Compound	Space group	Functional	Volume [Å³ per atom]
Nb4Mn2Ge	Cmmm	r2SCAN meta-GGA	16.0
MnFeGe2	Pmm2	r2SCAN meta-GGA	14.8
Ca$_{4}$PbTe$_{5}$	#87	r²SCAN+rVV10	32.6
GeV3OS4	P-1	r²SCAN+rVV10	16.5
HfMoO$_{5}$	#14	r²SCAN+rVV10	13.6
BiTeS4	P1	r²SCAN+rVV10	27.9
K$_{2}$Ti$_{5}$Te$_{8}$	#10	r2SCAN meta-GGA	27.8
SrSc3As3	P21/m	r2SCAN meta-GGA	24.6
Ti$_{2}$W$_{8}$Mn$_{5}$	#136	r2SCAN meta-GGA	14.8
V$_{3}$GaC$_{2}$	#194	r2SCAN meta-GGA	10.8
CuMgAlTe3	P2221	r²SCAN+rVV10	29.0
Rb$_{2}$TiNbSe$_{4}$	#156	r²SCAN+rVV10	24.2
La$_{8}$Cu$_{8}$MnO$_{17}$	#156	r²SCAN+U	17.8
WGaSi	#5	r2SCAN meta-GGA	14.2
La12Cu5Si3BSe12S16	P1	rev-vdW-DF2	23.0
TaRh$_{6}$Sb	#59	r2SCAN meta-GGA	14.8
YBiHfO$_{5}$	#19	r²SCAN+rVV10	14.1
Ca$_{3}$RuCu$_{2}$	#141	r2SCAN meta-GGA	23.8
Ag$_{2}$GaBO$_{4}$	#2	r2SCAN meta-GGA	11.8
SrCuIn$_{5}$	#100	r2SCAN meta-GGA	25.3
Ti$_{2}$VSiP$_{5}$	#62	r²SCAN+rVV10	13.7
IrTaNbO$_{7}$	#1	r²SCAN+rVV10	11.5
ZnInGeN$_{3}$	#33	r2SCAN meta-GGA	12.7
Mg3Pd5Ti3O19	P-1	r²SCAN+U	10.4